Computed values

[LDA] CoPd2Re (I4/mmm, No. 139): θ_D^el = 424.4 K